Computed values

MoRe3 (Fm-3m, no. 225) was studied in DFT-r2SCAN, where its V/N equals 15.0 A^3/atom. BaRuB (P4/nmm) was studied in DFT-r2SCAN (remark: the magnetic order is undecided), where its total magnetic moment per atom equals 0.24 μB/atom. rock-salt scandium monoarsenide was studied in r2SCAN, intrinsic part, bands filled at 300 K, where its collinear spin Hall conductivity from r2SCAN with spins parallel to the spin current equals 0 ħ/e S/cm and its r2SCAN SHC equals 94 ħ/e S/cm. Within DFT-r2SCAN, the (02-21) ZrFe6Ge4 surface (R-3m, no. 166) is found to have a γ_surf of 1.52 J m⁻². CrSi2-type tantalum digermanide was studied in DFT-r2SCAN, where its crystal density equals 11.26 g/cm³, its energy relative to the most stable decomposition products equals 26 meV/atom, its cohesion energy equals 5.44 eV per atom and its DOS at the Fermi level equals 0.39 per eV per atom. In experiments on it, the density is 11.392 g/cm³ (CrSi2 type, X-ray density). Within DFT-r2SCAN, Sr2EuCu3O7 (Pmmm, no. 47) is found to have a total magnetic moment per atom of 0.00 μB/atom. Within DFT-r2SCAN, krutaite (copper diselenide) is found to have an electrical resistivity of a square nanowire 8 nm wide at room temperature (r2SCAN) of 66.9 uOhm cm. Cd2ZnSe3 (Imm2, no. 44) was studied in derived from AMSET without the carriers' screening of phonons (r2SCAN's bands fitted to HSE06's, with spin-orbit coupling), and from the phonons' Boltzmann equation (r2SCAN+rVV10), where its peak n-type ZT at room temperature with the calculated lattice thermal conductivity equals 0.0158. Within DFT-r2SCAN, Sc5Se8 (C2/m, no. 12) is found to have a V/N of 24.9 A^3/atom. Within DFT-r2SCAN, Li3Cu3Ga2 (R3m, no. 160) is found to have a lowest principal value of ρe-ph at room temperature from the r2SCAN functional of 7.45 uOhm cm. Within r2SCAN, for the best-conducting or the mean polarisation, Ca5Al2Bi6 (Pbam, no. 55) (remark: above a zero of ε1 at 0.72 eV that is too damped to count) is found to have a lowest plasmon energy (best-conducting or mean polarization) of 11.74 eV. Ti3Ni4Al2 (P-3m1) was studied in DFT-r2SCAN, where its total magnetic moment per atom equals 0.00 μB/atom. Y4C5 (Pbam, no. 55) was studied in DFT-r2SCAN, where its V/N equals 16.1 A^3/atom. the (1 0 3) NdZnSbO surface (P4/nmm, no. 129) was studied in DFT-r2SCAN (remark: may be polar), where its γ_surf equals 0.75 J m⁻². Sc2Ti2O7 (Fd-3m, no. 227) was studied in DFT-r2SCAN, where its K0 equals 211 GPa. The (100) surface of AgMg2InSe4 (Pmn21) was studied in r2SCAN+rVV10, where its γ_surf equals 0.53 J m⁻².